Calculated properties

compound & space group & method & remark & result \\
\hline
SnVS4 & No. 10 & PBE+D3(BJ) & not the ground state & mean atomic volume 19.5 Å^3/atom \\
indium(II) sulfide (InS) & No. 194 & PBE+D3(BJ) & doubtful & average electronic part of the relative permittivity 6.974; directionally averaged long-wavelength refractive index 2.641 \\